Computed values

* TiNi2Ga [P4/mmm, #123], neutral Ti vacancy, calculated in a cell of 32 atoms: PBEsol density of states within about 0.4 eV of the Fermi level 0.769 states/eV per atom
* AuAl [I4/mcm]: HSE06 density of states within about 0.4 eV of the Fermi level 0.226 states/eV per atom
* Mg5Rh4Bi [P4/mmm, #123]: PBEsol density of states within about 0.4 eV of the Fermi level 0.558 states/eV per atom
* La2Y4Sn3O2 [I4/mmm, #139]: r2SCAN density of states within about 0.4 eV of the Fermi level 0.523 states/eV per atom
* CsRbCd2Sb2 [P4mm]: r²SCAN+SOC density of states within about 0.4 eV of the Fermi level 0.116 states/eV per atom
* Ta4MoS3Se7 [R3m, #160], neutral Se vacancy (site 6 of 7), calculated in a cell of 45 atoms: HSE06+D3(BJ) density of states within about 0.4 eV of the Fermi level 0.405 states/eV per atom
* La2BiO2 [I4/mmm, #139]: vdW-DF-cx density of states within about 0.4 eV of the Fermi level 0.176 states/eV per atom
* Mg6Ag2Ga [P-3m1, #164]: r2SCAN (remark: doubtful) density of states within about 0.4 eV of the Fermi level 0.264 states/eV per atom
* Rh2CuAl8 [C2/m], Ge substituting for Al (13-fold site), 1 in 24: r2SCAN density of states within about 0.4 eV of the Fermi level 0.252 states/eV per atom
* Yb3Si5 [P31m, #157], In replacing Si (3-fold site), site fraction 1/15: HSE06 (remark: doubtful) density of states within about 0.4 eV of the Fermi level 0.375 states/eV per atom
* CrPt2Al4 [C2/m, #12], Ge replacing Al (11-fold site), site fraction 1/24: PBEsol density of states within about 0.4 eV of the Fermi level 0.253 states/eV per atom, spin polarisation near the Fermi level 2.05 %, net spin moment of the cell 0.143 μB, largest spin moment on one atom 2.788 μB
* YScIrNi [F-43m], neutral Ni-on-Ir antisite, 32-atom cell: r²SCAN+rVV10 density of states within about 0.4 eV of the Fermi level 0.563 states/eV per atom
* TiCuAl6 [Cmmm, #65], neutral antisite Cu on the Ti sublattice, calculated in a cell of 32 atoms: r²SCAN+rVV10 density of states within about 0.4 eV of the Fermi level 0.366 states/eV per atom
* NiPd5Si3 [Amm2, #38]: PBEsol density of states within about 0.4 eV of the Fermi level 0.251 states/eV per atom, highest zone-centre vibration of the computed cell 387.9 cm⁻¹
* Ni4Zn [R-3m, #166], neutral antisite Zn on the Ni sublattice (next to 9 Ni and 3 Zn), calculated in a cell of 35 atoms: PBEsol density of states within about 0.4 eV of the Fermi level 1.246 states/eV per atom, spin polarisation near the Fermi level -41.48 %, net spin moment of the cell 10.42 μB, largest spin moment on one atom 0.599 μB
* A15 niobium stannide, Ge replacing Sn, site fraction 1/8: r2SCAN density of states within about 0.4 eV of the Fermi level 1.073 states/eV per atom
* MnSnIn4S8 [R3m, #160], neutral antisite Sn on the S sublattice (next to 3 In and 1 Sn), calculated in a cell of 28 atoms: HSE06 (remark: not the ground state; doubtful: the cells may be in different spin or electronic states, so their differences needn't come from the stated change) density of states within about 0.4 eV of the Fermi level 0.077 states/eV per atom, spin polarisation near the Fermi level 52.25 %, net spin moment of the cell 5.989 μB, largest spin moment on one atom 4.322 μB
* YZrCo2 [P4/mmm]: r²SCAN+rVV10 density of states within about 0.4 eV of the Fermi level 0.469 states/eV per atom, spin polarisation near the Fermi level 36.48 %, largest spin moment on one atom 1.323 μB
* Co3AgCu3 [P63mc, #186], Mn replacing Cu (site 1 of 3), 16.7% Mn substitution: LDA density of states within about 0.4 eV of the Fermi level 0.852 states/eV per atom, spin polarisation near the Fermi level -34.33 %, net spin moment of the cell 7.929 μB, largest spin moment on one atom 1.665 μB
* Ba3Au4Al4 [I-42m, #121], Eu replacing Ba, site fraction 1/9: r2SCAN density of states within about 0.4 eV of the Fermi level 0.739 states/eV per atom, spin polarisation near the Fermi level 16.51 %, net spin moment of the cell 8.675 μB, largest spin moment on one atom 6.567 μB
* Pt2Te3 [R-3c, #167], neutral Te vacancy, calculated in a cell of 30 atoms: r2SCAN density of states within about 0.4 eV of the Fermi level 0.478 states/eV per atom
* ScHfN2 [R-3m, #166]: LDA density of states within about 0.4 eV of the Fermi level 0.214 states/eV per atom
* hcp titanium, substitutional Sr atom, 3.12% Sr substitution: HSEsol density of states within about 0.4 eV of the Fermi level 0.682 states/eV per atom
* Co7Pd4Ni5 [Pmm2, #25], Fe replacing Ni (next to 2 Co, 8 Ni and 2 Pd), 20% Fe substitution: r2SCAN density of states within about 0.4 eV of the Fermi level 0.879 states/eV per atom, spin polarisation near the Fermi level -69.21 %, net spin moment of the cell 20.59 μB, largest spin moment on one atom 3.090 μB